When In on P's site in zinc-blende InP (space group F-43m) (charge -2, atom: In with 4 In at 2.61 to 2.62 Å, part of the defect) is calculated with r²SCAN ΔSCF (remark: such values missed their lab check, which had only other elements; one k-point can split like atoms by about 0.3 eV), the core-level In 3d binding-energy shift (relative to the perfect crystal) is -2.12 eV, the initial-state part of the In 3d shift (relative to the perfect crystal) is -1.66 eV and the final-state (screening) part of the In 3d shift (relative to the perfect crystal) is -0.46 eV.
When a surface O atom (bonded to 2 Zr, and to Si of the adsorbate; level with the adsorbate-free surface's top heavy atom) beside intact adsorbed Si2H6 on bare, unpassivated (1̄11) surface of the monoclinic polymorph of ZrO₂ (coverage = 0.75/nm2) is calculated with r²SCAN ΔSCF on r²SCAN+rVV10 geometries (remark: its lab check passed, but had no case like this; at best metastable, as a reacted form is lower), the core-level O 1s binding energy (from the vacuum level of the adsorbate-free surface, calibrated to one measured line) is 535.12 eV, the core-level O 1s binding-energy shift (relative to the substrate's own line) is -0.03 eV, the initial-state part of the O 1s shift (relative to the substrate's own line) is -0.48 eV and the final-state (screening) part of the O 1s shift (relative to the substrate's own line) is 0.45 eV.
We ran r²SCAN molecular dynamics on the recoil ejection of SiF2 from the surface of α-quartz SiO₂(0001), bare surface closed by siloxane (Si–O–Si) bridges, with HF added at 4.9 per nm² (surface-normal impulse toward the vacuum on all of SiF₂, linked to the slab by 2 Si–O bonds, its Si located 1.34 Å below the uppermost atom, 1.44 nm² cell at 0 K) (remark: not checked against measurements; may be off, as the trajectory didn't conserve energy well; the threshold for a recoil of one of its atoms alone could be quite different) and found that its threshold recoil energy (at which the Si leaves as SiF2O) is 17.3 eV.
When cerium on the gallium site (CeGa) in wurtzite gallium(III) nitride (defects of charge +1 at 1×10²⁰ cm⁻³, no scattering by free electrons or holes, mean over crystal directions) is calculated with PBEsol (partly with r²SCAN force constants) + T-matrix and Boltzmann transport (remark: the same calculation in r2SCAN missed its lab check on dopants that give free carriers; the defect's scattering is probably a little low), the lattice thermal conductivity at 300 K (free paths limited by boundaries to 20 nm) is 15.8 W/(m K), the lattice thermal conductivity at 300 K (free paths limited by boundaries to 100 nm) is 33.5 W/(m K) and the lattice thermal conductivity at 300 K (free paths limited by boundaries to 1000 nm) is 54.4 W/(m K).
When a beryllium–chlorine defect pair (BeSi–ClC) in 4H-carborundum (most stable configuration of each charge state) is calculated with DD-r²SCAN (remark: not checked against measurements), the transition level above valence band (0/-1) is 3.01 eV, the pressure coefficient of the transition level's height above the valence band (0/-1) is 7 meV/GPa and the pressure coefficient of the transition level's depth below the conduction band (0/-1) is -4 meV/GPa.
We ran DFT (r2SCAN) on a scandium–lithium defect pair (Sc_Hf–Liᵢ) in monoclinic hafnium dioxide (q = 0) (remark: such values missed their lab check, which had only other elements) and found that its initial-state Hf 4f binding-energy shift from the perfect crystal (one atom 3.0 Å from the defect's centre) is 0.00 eV, its initial-state Hf 4f binding-energy shift from the perfect crystal (mean over 2 atoms 3.4 Å from the defect's centre) is 0.01 eV and its initial-state Hf 4f binding-energy shift from the perfect crystal (one atom 3.7 Å from the defect's centre) is 0.10 eV.
We ran hybrid DFT (HSE06) on N on O's site next to Zn on Al's site in α-Al2O3 (space group R-3c) (charge +1, spin 1/2, about C1 symmetry, nucleus: Al with 5 O at 1.85 to 1.96 Å and 1 N at 1.94 Å, 1.94 Å from the atom with the most spin) (remark: this charge is never the stable one; the isotropic part lacks core polarization) and found that its principal ²⁷Al hyperfine value (smallest in size) is -11.7 MHz, its principal ²⁷Al hyperfine value (middle in size) is -17.3 MHz and its principal ²⁷Al hyperfine value (largest in size) is -17.9 MHz.
When the reaction HfCpNCl2* → HfCpCl2* + N* on Hf/N-terminated HfN(100) is calculated with harmonic transition-state theory on r²SCAN+rVV10//rev-vdW-DF2 (remark: the same calculation in rev-vdW-DF2 missed its lab check on barriers; the saddle has no imaginary mode on a rigid slab), the log10 of the forward rate constant in s⁻¹ (200 °C) is -9.7, the log10 of the forward rate constant in s⁻¹ (300 °C) is -5.8, the log10 of the forward rate constant in s⁻¹ (400 °C) is -3.1 and the log10 of the backward rate constant in s⁻¹ (300 °C, per site at unit coverages) is 10.0.
When gaseous TiCl3(NMe2) (name: trichloro(dimethylamido)titanium) is calculated with PBE0-D3(BJ)//ωB97X-D3(BJ) (remark: not checked against measurements; the ion is at best metastable), the adiabatic ionization energy is 8.59 eV.
We ran optB86b-vdW on r²SCAN geometries on palladium at an interstitial site (Pdᵢ) in V₂N (divanadium nitride) (space group P3̄1m, trigonal) (remark: not checked against measurements) and found that its solution energy (against bulk Pd) is 4.97 eV.
When the reaction GeCl2(g) → GeCl2* (addition to dangling bonds; the Ge atom bridges the two sites) at two bonded surface atoms (bare Ge and bare Ge) on otherwise H-passivated Ge(110) surface (surface supercell of 1.36 nm²) is calculated with r²SCAN+rVV10 (remark: not checked against measurements; one of the step's bonds has already formed), the adsorption energy before reaction (negative if bound) is -0.93 eV.
We ran DFT (r2SCAN) on a Zn atom (bonded to 5 O at 1.99 to 2.23 Å) in amorphous 2:3:1 indium-gallium-zinc oxide (quenched, defect-free, sample ID 7) (remark: such values missed their lab check; a learned potential made the glass) and found that its quadrupole coupling C_Q of ⁶⁷Zn is 11.0 MHz and its field-gradient asymmetry η is 0.76.
When a free-standing (010) slab of polar orthorhombic (Pca21) ZrO₂ with 6 cation layers (c-polar, 2×1, unterminated surfaces, Ge for Zr at 1 per 54 Å² cell, dopants sited in the second cation layer) is calculated with r²SCAN+rVV10 (remark: not checked against measurements), the solution energy (taking up rutile GeO2 and giving off monoclinic ZrO2) is -0.070 eV per Ge and the change on doping in the vacuum-level step (face near the dopants minus far face) is -0.28 eV.
When an iridium adatom on zirconium (0001) is calculated with r²SCAN+rVV10 (remark: this method missed its lab check on barriers; the adatom is metastable, as it's lower once it enters or rearranges the surface; probably depends on the cell's size; the slab's magnetism may be an artefact), the barrier for exchange with a surface atom is 1.117 eV.
When an O atom (bonded to 1 H at 0.96 Å, 1 Ga at 2.05 Å and 1 In at 2.07 Å; bonded to the added H; 0.9 Å into the amorphous InGaZnO4 from the interface) at interstitial H (charge +1; 0.6 Å into the amorphous InGaZnO4 from the interface) in a stack of amorphous SiO2 on amorphous InGaZnO4 (model 2) is calculated with hybrid DFT (HSE06) (remark: one small model of the interface; atoms move off their sites), the intrinsic-atomic-orbital (IAO) charge of O (ground state) is -0.78 e.
When the third transition state in the aqueous cleavage of the Si-O bond of Si(CH2OH)(OH)2-OSiH3 (a cluster model of a low-k film or a silane's monolayer) by H3PO4 (3 further explicit waters, etchant at 1 mol/L, associative path; at this point: Si-O breaks) is calculated with ωB97M-V/SMD//B3LYP-D4, the Si-O Wiberg bond order (bond to the leaving group) is 0.19, the intrinsic atomic orbital charge on the central Si is 1.77 e and the intrinsic atomic orbital charge on the leaving O is -0.87 e.
We ran DFT (PBEsol) on grain boundary diffusion of Li along the Σ5 (210)[001] symmetric tilt grain boundary in fcc Rh (remark: the same calculation in r2SCAN missed its lab check) and found that its segregation energy from its most stable site in bulk Rh (negative if bound) is -0.34 eV.
We ran r²SCAN+rVV10 on the reaction Si-O + HF → Si-F + H-O of one molecule with one Si-O bond in amorphous CaMgSi2O6 (at one 1.67 Å bond picked as typical, with the attacked Si bonded to 4 O, and the leaving O to 2 Si and 1 Ca at angles of 88° and 111° to the bond) (remark: barely checked against measurements; a learned potential made the glass; other bonds change too; probably about 0.2 eV too low, to judge by coupled cluster on molecules; the search is unsure in glasses with a metal; includes the molecule's move from another atom, where it may react more easily) and found that its activation barrier (from the molecule's lowest state beside the bond) is 1.22 eV.
We ran HSE06 ΔSCF on r²SCAN+rVV10 geometries on a surface O atom (bonded to 3 In, and to C of the adsorbate; 0.1 Å above the adsorbate-free surface's top heavy atom) beside intact adsorbed acetic acid on bare (111) surface of cubic bixbyite In₂O₃ (coverage = 0.56/nm2) (remark: at best metastable, as a reacted form is lower) and found that its core-level O 1s binding energy (from the vacuum level of the adsorbate-free surface, calibrated to one measured line) is 535.45 eV and its core-level O 1s binding-energy shift (relative to the substrate's own line) is 0.55 eV.
When a gallium dangling bond back-bonded to three arsenic atoms near the interface of HfO₂ with the (110) surface of GaAs (1.0 Å into the GaAs from interface 2, the lower (110) face of GaAs against HfO2, total charge 0, reaction: Ga• + H2O → Ga-OH + H) is calculated with r²SCAN+rVV10 (remark: one path at one site in one model; the released atom ends up bonded, not free; not checked against measurements), the reverse barrier is 0.85 eV.
When the reaction Ru(tmm)(CO)3(g) + 6 O2(g) → Ru(s) + 5 CO2(g) + 2 CO(g) + 3 H2O(g) (tmm: trimethylenemethane) is calculated with optB88-vdW//rev-vdW-DF2 (remark: this method missed its lab check, putting depositions too far uphill), the electronic reaction energy is -23.94 eV, the reaction free energy with each gas at 1 bar (200 °C) is -25.71 eV, the reaction free energy with each gas at 1 bar (300 °C) is -26.09 eV and the reaction free energy with each gas at 1 bar (400 °C) is -26.48 eV.
We ran DFT (r2SCAN) on an O atom (bonded to 3 Zn; to 1 In and 2 Zn without the defect; 2.44 Å from the defect) at an O vacancy (charge +2; the missing O was bonded to 1 In, 1 Ga and 2 Zn; nearest metals Ga at 2.2 Å, Zn at 2.2 Å, Zn at 2.3 Å, In at 2.5 Å and Zn at 2.9 Å) in amorphous 1:3:6 indium-gallium-zinc oxide (remark: such values missed their lab check; a learned potential made the glass) and found that its quadrupole coupling C_Q of ¹⁷O is 3.00 MHz and its field-gradient asymmetry η is 0.86.
When a Zn atom (bonded to 4 O; 3.62 Å from the defect) at interstitial H (charge +1; as a hydroxyl; nearest metals Ga at 2.5 Å, Ga at 2.5 Å, Zn at 2.6 Å, In at 2.7 Å and In at 2.7 Å) in amorphous 2:1:2 indium-gallium-zinc oxide is calculated with DFT (r2SCAN) (remark: not checked against measurements; a learned potential made the glass; includes a lasting rearrangement of the glass; without the cell's charged background, about 0.2 eV higher per unit of positive charge; with the core hole its sign may differ), the initial-state Zn 1s binding-energy shift (relative to its element's mean in the defect-free film) is 0.12 eV and the initial-state Zn 1s binding-energy shift (relative to the same atom without the defect) is -0.01 eV.
We ran HISS on titanium on the aluminum site (TiAl) in wurtzite aluminium nitride (overall spin moment 1 μB when the defect charge is 0, 2 μB when it is -1) (remark: such values missed their lab check) and found that its emission width at 0 K (hole capture at charge -1) is 0.64 eV.
When the gas-phase silylation SiH2I2 + SiHCl3 → SiHI2SiCl3 + H2 is calculated with transition-state theory with Eckart tunneling on PBE0-D3(BJ)//ωB97X-D3(BJ) (remark: not checked against measurements), the log10 of the rate constant in cm³ molecule⁻¹ s⁻¹ (100 °C, high-pressure limit) is -48.0, the log10 of the rate constant in cm³ molecule⁻¹ s⁻¹ (200 °C, high-pressure limit) is -41.1, the log10 of the rate constant in cm³ molecule⁻¹ s⁻¹ (300 °C, high-pressure limit) is -36.5 and the log10 of the rate constant in cm³ molecule⁻¹ s⁻¹ (400 °C, high-pressure limit) is -33.2.
When Re_6 on clean Ta-terminated θ-TaN(0001) (putative global minimum, unreacted with the surface) is calculated with r²SCAN+rVV10 (remark: this method missed its lab check; a larger cell may hold a lower, longer shape; the program warned about an electronic state; the slab's magnetism may be an artefact), the binding energy per atom against isolated adatoms (positive if bound) is 0.21 eV, the energy to detach one atom as an isolated adatom is 0.39 eV, the energy per atom relative to the bulk metal is 0.81 eV, the binding energy per atom against free atoms (positive if bound) is 7.15 eV, the energy to split into adsorbed clusters of 4 and 2 atoms is 0.63 eV and the energy to split into adsorbed clusters of 3 and 3 atoms is 0.91 eV.
When the gas-phase EI fragmentation pathway SnCl₄(OH₂) + e⁻ → SnCl₃(OH₂) + Cl⁺ + 2e⁻ is calculated with CCSD(T)//ωB97X-D3(BJ) (remark: not checked against measurements), the thermochemical threshold energy at 0 K is 16.41 eV.
We ran DFT (r2SCAN) on interstitial H in a non-crystalline In-Hf-Zn mixed oxide (In:Hf:Zn = 3:1:2 by moles of metal) (charge state +1, H forms a hydroxyl on an O with two Zn neighbours (2.06, 2.14 Å) and one In (2.16 Å), nearest other O 1.67 Å from H) (remark: a learned potential made the glass; this method's wavenumbers just missed their lab check) and found that its harmonic O-H stretch wavenumber is 2899 cm-1, its O-H bond length is 1.007 Å and its Bader charge of H is 0.62 e.
When a beryllium–silicon defect pair (BeGa–SiGa) in β-gallia (charge 0, at a 4-fold site of Ga, C1 symmetry, local vibrational mode: the 3rd highest of 4) is calculated with DFT (r2SCAN) (remark: its lab check passed, but had no case like this; may lie within the host's longitudinal optical band), the harmonic wavenumber is 829 cm-1, the harmonic wavenumber (³⁰Si in place of ²⁸Si at the defect's Si) is 821 cm-1 and the harmonic wavenumber (¹⁸O in place of ¹⁶O at an O 1.67 Å from the defect's Si) is 825 cm-1.
We ran HSE06 on r²SCAN geometries on heavily Cd-doped InAlP₂ (P-4m2) with 6.25% substitution on the Al sublattice (6.8×10²⁰ cm⁻³) (ordered alloy supercell, periodic charge-neutral doping, pristine r2SCAN lattice constants, SOC not included) (remark: this method missed its lab check) and found that its optical effective mass (undoped host with as many holes in rigid bands) is 0.637 m_e and its unscreened plasma energy (undoped host with as many holes in rigid bands) is 1.21 eV.
We ran ωB97X-D3(BJ) on gas-phase GeH₄ activation by Pt(CH₃)₂(CO) through oxidative addition to yield PtH(GeH₃)(CH₃)₂(CO) (remark: a species has a lower, rearranged form; the bond is only partly broken in the product) and found that its Hirshfeld charge on the Pt in the product is 0.27 e.
When the band of the symmetric W-C stretch of C bonded to Mo, O and three W (mixed with the skeletal bend at C bonded to Mo, O and three W; the higher in wavenumber of 2 such; one mode per cell) at the reacting site after the step Mo(CO)6 → Mo(CO)5* + CO* on W(110) with no preadsorbed species (simulation cell of 1.1 nm²) is calculated with DFT (PBEsol) (remark: not checked against measurements; the product may have lower forms), the infrared intensity (per cell, field normal to the surface) is 25 km/mol.